DFT results

## ordered CdSe₀.₂₅S₀.₇₅ in No. 31, native S interstitial
HSE06 hybrid DFT results
trap level E_t − E_v (2+/+): 0.44 eV
trap depth E_c − E_t (2+/+): 1.60 eV
trap level E_t − E_v (+/0): 0.50 eV
trap depth E_c − E_t (+/0): 1.54 eV

## Ba₂CaPd₃O₆ in No. 69, Pd-on-Ca antisite defect
HSE06 hybrid DFT results
trap level E_t − E_v (+/0): 0.08 eV
trap depth E_c − E_t (+/0): 2.98 eV
trap level E_t − E_v (0/-): 1.37 eV
trap depth E_c − E_t (0/-): 1.69 eV
trap level E_t − E_v (-/2-): 2.43 eV
trap depth E_c − E_t (-/2-): 0.63 eV